wz-AlN with Zr and compensating vacancies on 6.25% and 2.08% of the cation lattice sites, respectively, (0001) film, equibiaxial strain +1%, one SQS realization, cell contents Al44Zr3N48 by r²SCAN+rVV10 (remark: not checked against measurements) => lattice parameter a 3.180 Å, c-axis lattice parameter 4.921 Å
monoclinic HfO2 (space group P21/c, No. 14), substitutional C impurity at the O site, charge +3, spin 1/2, on the O site with 3 Hf at a mean 2.08 Å, about C1 symmetry, nucleus: O with 1 C at 1.40 Å and 3 Hf at 2.19 to 2.60 Å, 1.4 Å from the atom with the most spin by DD-PBE0 on HSE06 geometries => ¹⁷O isotropic hyperfine coupling constant -9.91 MHz, anisotropic part b of the ¹⁷O hyperfine interaction (A∥ = a_iso + 2b) -15.6 MHz, ¹⁷O quadrupole coupling constant -7.93 MHz, ∫(ρ↑ − ρ↓) dV over the atom's Voronoi cell 0.096 electrons